Computed values

r²SCAN run on L10 FeNi [P4/mmm], (201) surface finished: surface energy γ = 2.6 J m-2
HSE run on La2O5C [Ama2] finished: calculated smallest valence-to-conduction band separation at the same k-point = 5.49 eV
r2SCAN+rVV10 run on bismuth aluminum selenide BiAlSe3 [Cmc21] finished: magnetic moment = 0.0 μB/atom
r²SCAN run on ordered Hf0.75Ti0.25V2 [Cm] finished: shear modulus = 16 GPa, E-modulus = 45 GPa